Q: What does rev-vdW-DF2 give for the reaction cyclo[CH(SiCl2)CHCHCHCH]* → cyclo[CH(SiCl)CHCHCHCH]* + Cl* on Ni/Si-terminated NiSi(010) (axes b < a < c) (remark: the saddle has no imaginary mode on a rigid slab)?
A: The TS Cl···Si distance (bond cleavage) is 2.64 angstrom, the Bader charge on the adsorbate in the transition state (net) is -1.59 e and the zero-point energy contribution to the forward activation barrier is -0.02 eV.

Q: What does PBEsol on HSE06 geometries give for a vacancy of Al in alpha-Al2O3 (R-3c) (charge -1, spin 1, about C1 symmetry, nucleus: Al with 6 O at 1.76 to 2.08 Å, 1.94 Å from the atom with the most spin, mean of 2 alike)?
A: The ²⁷Al nuclear quadrupole coupling constant (NQCC) is -4.84 MHz and the local spin population from Voronoi analysis is -0.004 electrons.

Task: estimate the GGA-PBEsol result for the anatase polymorph of TiO2 with 1 O-site vacancy and substitution of 1 Ti by Zn per 8 formula units (most stable of the configurations considered, cell and ions relaxed without stress, Cm (No. 8), a ≤ b along the ideal anatase axes) (remark: not checked against measurements).
Answer: cell length a 3.694 angstrom, lattice parameter b 3.882 angstrom, c-axis length 9.941 angstrom, cell volume per formula unit 35.63 Å³ and maximum angular distortion of the unit cell from 90° 1.3 deg

Q: What does harmonic transition-state theory on RPBE//rev-vdW-DF2 give for MoO(NH)(OH)* rearrangement to MoO(H2O)N* over Mo/N-terminated β-Mo2N(001)?
A: The log10 k_f(200 °C) in s⁻¹ is -0.6, the log10 k_f(300 °C) in s⁻¹ is 1.9, the log10 k_f(400 °C) in s⁻¹ is 3.6 and the log10 of the reverse rate coefficient in s⁻¹ at 300 °C is 9.6.

Q: What does transition-state theory on HSE06-D3(BJ)//r2SCAN+rVV10 give for bis(ethylcyclopentadienyl)ruthenium adsorbed on a full inhibitor layer of tris(dimethylamino)(methyl)silane (bound by SiMe(NMe2)3 + H* → SiC5H15N2* + C2H7N; 0.7 per nm²) on amorphous SiO2 with a methylated surface, used as a model of SiOCH, having 2.8 Si-CH3 and 1.4 OH per square nanometer (1.45 nm² supercell) (remark: not checked against measurements; one patch of a glass that a learned potential made; the slab may have a lower form; with estimated vibrations)?
A: The Arrhenius activation energy for molecular desorption (250 °C) is 0.67 eV, the log10 k_des (k_des in s⁻¹) for desorption of the intact molecule at 150 °C is 10.2, the log10 k_des (k_des in s⁻¹) for desorption of the intact molecule at 250 °C is 11.8 and the log10 k_des (k_des in s⁻¹) for desorption of the intact molecule at 350 °C is 12.8.

Q: What does scalar-relativistic CCSD(T) give for an isolated Sn⁰–Xe⁰ atom pair (lowest electronic state found, relative to the separated-atom limit) (remark: not checked against measurements)?
A: The energy relative to the separated atoms at R = 2.4 Å is 2.023 eV, the energy relative to the separated atoms at R = 2.6 Å is 0.900 eV, the energy relative to the separated atoms at R = 2.8 Å is 0.345 eV, the energy relative to the separated atoms at R = 3 Å is 0.082 eV and the energy relative to the separated atoms at R = 3.25 Å is -0.048 eV.

Task: estimate the r²SCAN result for an O atom (bonded to 1 In, 1 Ga and 1 Zn; 3.84 Å from the defect) at interstitial H (charge -1; as H on metal; nearest metals In at 1.8 Å, Zn at 2.0 Å, Zn at 2.4 Å, Zn at 2.5 Å and In at 3.2 Å) in underdense amorphous InGaZnO4 of density 5.24 g/cm³ (remark: not checked against measurements; a learned potential made the glass; usually not the lowest form at this charge; without the cell's charged background, about 0.2 eV higher per unit of positive charge; with the core hole its sign may differ).
Answer: initial-state O 1s core-level binding energy shift relative to the O average in the defect-free film -0.24 eV and initial-state O 1s core-level binding energy shift relative to the same atom in the defect-free structure -0.21 eV

Task: estimate the rev-vdW-DF2 result for adsorbed Sc(C2H4)Br2 on Al/Sc-terminated Al3Sc(111) (remark: this method missed its lab check).
Answer: ΔE_form (ref. Sc(s), HBr(g), CH4(g), H2(g)) -3.72 eV

Q: What does HSE06 (partly with r2SCAN force constants) + T-matrix and Boltzmann transport give for a vacancy on O's site in bixbyite In2O3 (Ia-3, #206) (1 × 10²⁰ neutral defects per cubic centimeter) (remark: the same calculation in r2SCAN missed its lab check; a lower structure may have been missed; this charge state may not be the stable one)?
A: The κ_ph at 300 K for a 20 nm phonon-boundary scattering length is 3.26 W m-1 K-1, the κ_ph at 300 K for a 100 nm phonon-boundary scattering length is 4.79 W m-1 K-1 and the κ_ph at 300 K for a 1000 nm phonon-boundary scattering length is 7.53 W m-1 K-1.

Task: estimate the r2SCAN-D4//PBE0-D3(BJ) result for the gas-phase reaction Ru(EtCp)Me(CO)2 → RuMe(CO)2 + EtCp (remark: not checked against measurements).
Answer: BDE_298 394.6 kJ mol⁻¹

Task: estimate the HISS result for Co on Hf's site in HfZrO4 (Pc) (net spin 3 μB at charge -2 and 2 μB at charge -3) (remark: a lower electronic state was found; such barriers missed their lab check, and real ones can be far lower).
Answer: classical electron capture barrier at charge -2 from the configuration coordinate diagram 0.19 eV and Marcus-theory energy barrier to electron capture, initial charge -2 0.19 eV

Task: estimate the rev-vdW-DF2//r2SCAN+rVV10 result for the reaction F* + H* → HF (ligand's removal by adsorbed hydrogen; following HF → F* + H*) on bare Ir(111) (1.02 nm² cell) (remark: not checked against measurements).
Answer: activation energy from the start of the reaction path 0.53 eV and reverse reaction barrier relative to the adsorbed product state 0.54 eV

Q: What does r2SCAN+rVV10 give for t-phase ZrO2 (P42/nmc) with 6.25% Ba (cation-site basis) and 3.12% compensating O vacancies (O-site basis) (lattice-matched to the polar phase's (001) plane under -2% biaxial strain, own minimum-energy orientation, cation disorder from a single Zr30Ba2O62 SQS) (remark: not checked against measurements; the tetragonal cell is distorted, and is tetragonal only on average)?
A: The ε_∞ (mean) is 4.99.

Task: estimate the ωB97M-V//ωB97X-D3(BJ) result for the PH(NH2)⁻ + H dissociation channel of electron attachment to an isolated PH2(NH2) molecule (remark: not checked against measurements).
Answer: 0 K thermochemical limit for the reaction 2.63 eV

Q: What does DD-PBE0 on HSE06 geometries give for a tantalum-on-hafnium substitution in m-HfO2 (charge -1, spin 1, about C1 symmetry, nucleus: Ta with 7 O at 2.10 to 2.26 Å, part of the defect and with the most spin) (remark: transition-metal guests' couplings missed their lab check; the orbital term is left out, and may be large; the isotropic part lacks core polarization)?
A: The dipolar hyperfine coupling constant of ¹⁸¹Ta (T in A∥ = a_iso + 2T) is 19.6 MHz.

Q: What does r2SCAN+rVV10 give for one copper atom adsorbed on the bare (0001) face of β-phase Si3N4 (remark: the surface is metastable, as it has a lower form)?
A: The nearest-neighbour distance to N at the saddle point for the most facile hop is 1.89 angstrom, the z_TS − z_top(clean) for the lowest-barrier hop is 0.73 angstrom, the Bader charge at the transition state for the most favourable hop is 0.38 e and the absolute value of the Hirshfeld-projected spin moment on the adatom, easiest-hop TS is 0.27 μ_B.

Q: What does RPBE//rev-vdW-DF2 give for the reaction dmap* → CH3CHCH2N(CH3)CH3* + O* on Al-terminated θ-CuAl2(001) (dmap: 1-dimethylamino-2-propoxide) (remark: not checked against measurements)?
A: The reaction energy for separately adsorbed reactants and products is -1.37 eV.

Task: estimate the r2SCAN with HSE06 band edges result for a germanium-on-selenium substitution in cubic ZnSe (dopant-favourable growth limit, (Δμ_Ge, Δμ_Se) = (0, -1.7) eV with respect to the elements) (remark: not checked against measurements).
Answer: formation energy in the +2 charge state with the Fermi level at the valence band maximum 1.30 eV, formation energy in the +1 charge state with the Fermi level at the valence band maximum 1.62 eV, formation energy in the 0 charge state with the Fermi level at the valence band maximum 2.26 eV, formation energy in the -2 charge state with the Fermi level at the valence band maximum 5.62 eV and E_form (E_F at midgap) 2.26 eV

Q: What does r2SCAN+rVV10 give for layered hexagonal GaN alloyed with La (8.33% of the cation sublattice), flat layers imposed (+3% biaxial strain relative to the wurtzite phase's (0001) plane, one Ga44La4N48 SQS cell)?
A: The average effective coordination number of Ga is 3.4, the average bond length l_av of Ga is 1.927 angstrom, the average effective coordination number of La is 4.2, the average bond length l_av of La is 2.321 angstrom, the average effective coordination number of N is 3.2 and the average bond length l_av of N is 1.928 angstrom.

Q: What does r2SCAN with a full core hole give for an O atom (neighbours Ga at 1.97 Å (which has 5 O), Zn at 2.06 Å (5 O), In at 2.11 Å (5 O), In at 2.24 Å (6 O); 2.59 Å from the defect) at an O vacancy (charge 0; the missing O was bonded to 3 In and 1 Zn; nearest metals In at 1.5 Å, Zn at 1.8 Å, In at 2.3 Å, In at 2.9 Å and Zn at 3.3 Å) in amorphous phase of In-Ga-Zn-O with 5:1:6 cation stoichiometry (broadened by 1 eV, energy scale aligned to the experimental peak of ZnO) (remark: such values missed their lab check; a learned potential made the glass)?
A: The O K-edge onset energy (σ = 0.25 Mb) is 531.72 eV, the centre of gravity of the oxygen K-edge X-ray absorption spectrum over 528–548 eV is 538.53 eV, the E_peak (O K-edge XAS, peak 1 of 2) is 534.6 eV and the hν at the 2nd of 2 O K-edge absorption maxima is 544.0 eV.

Task: estimate the DD-RSH-CAM result for a hafnium-on-silicon substitution in Si2ON2 (Cmc21, #36) (remark: a charge may not be stable; the carriers may be the host's own).
Answer: lowest stable charge state -3 e

Q: What does CCSD(T)//ωB97X-D3(BJ) give for gaseous Si(iPr)Cl3 (name: trichloro(isopropyl)silane)?
A: The adiabatic electron affinity (AEA) is 0.22 eV.

Q: What does scalar-relativistic r2SCAN give for an isolated pair of neutral Kr and Au atoms (lowest electronic state found, spin-unrestricted)?
A: The number of unpaired electrons (n_α − n_β) at r = 2.4 Å is 1, the number of unpaired electrons (n_α − n_β) at r = 2.6 Å is 1, the number of unpaired electrons (n_α − n_β) at r = 2.8 Å is 1 and the number of unpaired electrons (n_α − n_β) at r = 3 Å is 1.

Task: estimate the transition-state theory on r2SCAN+rVV10 (no better than guessing on published processes) result for the initial uptake of isopropoxodimethylaluminium after the inhibitor acetic acid (100 Pa; a layer with a one-molecule gap in each cell wherever it stays) on bare Cu(111) as against amorphous Al2O3 with 7.2 × 10¹⁴ OH/cm² (precursor supplied at 10 Pa) (remark: this method missed its lab check on sticking probabilities; first steps on ideal surfaces, not a film's selectivity; one patch of a glass that a learned potential made; the limits are for a further step that takes 1 s or no time; the slab has a lower form; this approach missed its lab check on selectivity; uptake on Al2O3 may be too low; uptake on Cu(111) may be too low).
Answer: lower limit of log10 of the uptake-rate ratio Cu(111)/Al2O3 at 150 °C 0.0 and upper limit of log10 of the uptake rate on Cu(111) over that on Al2O3 at 150 °C 7.1